First-principles data

formula; space group; theory; remark; bulk modulus B [GPa]
In2NiCu; P4/mmm; PBEsol; -; 116
K4SeSO6; P3m1; SevenNet-0 (machine-learned potential); -; 25
NaSrSeCl; R3m; PBEsol; -; 24
VGaO2; R-3m; MACE-MPA-0 (machine-learned potential); doubtful: it relaxed to a cell whose proportions differ from the given one's by over 8%; 87
HfZr5C3N3; P3m1; MACE-MPA-0 (machine-learned potential); -; 226
Sn2Pt2S6TeSe; Cm; PET-OMat-S+D3(BJ) (machine-learned potential); doubtful: it relaxed to a cell whose proportions differ from the given one's by over 8%; 48
Mg2ZrS4; C2/m; PBEsol; -; 46
MgCu2SiSe4; I-42m; MACE-MPA-0 (machine-learned potential); -; 60
LaSi2NbO8; I-4m2; r2SCAN; -; 188
ScInN2; Pmmm; PBEsol; -; 196
SrZn3Ag2; P6/mmm; PBEsol; -; 71
ordered YRh2Al1.5Ga0.5; Amm2; PET-MAD-S 1.6 (machine-learned potential); -; 123